With r²SCAN, we obtain for Zr4Nb2Al3C3 (C2/c, no. 15) an electrons per atom (filled shells, Zr 4d) of 2.9, a band centre from the Fermi level (filled shells, Zr 4d) of -2.49 eV, an electrons per atom (filled shells, Nb 4d) of 4.1, a band centre from the Fermi level (filled shells, Nb 4d) of -2.72 eV, an electrons per atom (filled shells, Al 3p) of 2.2 and a band centre from the Fermi level (filled shells, Al 3p) of -2.32 eV.

With r²SCAN, we obtain for La2NiIr4Si3 (P-4m2) an electrons per atom (filled shells, Ir 5d) of 8.1, a band centre from the Fermi level (filled shells, Ir 5d) of -3.28 eV, an electrons per atom (filled shells, Si 3p) of 2.8 and a band centre from the Fermi level (filled shells, Si 3p) of -4.20 eV.

Calculations on Ca2Ru2SnSi (P4mm, no. 99) with r²SCAN yield an electrons per atom (filled shells, Si 3p) of 3.0 and a band centre from the Fermi level (filled shells, Si 3p) of -3.02 eV.

With r²SCAN, we obtain for Ca2MgIr4Sn3 (P-4m2) an electrons per atom (filled shells, Ir 5d) of 8.4, a band centre from the Fermi level (filled shells, Ir 5d) of -2.35 eV, an electrons per atom (filled shells, Sn 5s) of 1.5, a band centre from the Fermi level (filled shells, Sn 5s) of -8.15 eV, an electrons per atom (filled shells, Sn 5p) of 3.0 and a band centre from the Fermi level (filled shells, Sn 5p) of -3.56 eV.